Within r²SCAN, an O atom (bonded to 1 In, 1 Ga and 2 Zn; 3.48 Å from the defect) at interstitial H (charge +1; as a hydroxyl; nearest metals Ga at 2.4 Å, In at 2.5 Å, In at 2.7 Å, In at 2.9 Å and In at 3.0 Å) in amorphous form of InGaZnO4 (remark: such values missed their lab check; a learned potential made the glass) is found to have a ¹⁷O C_Q of 3.19 MHz and an EFG tensor asymmetry of 0.23.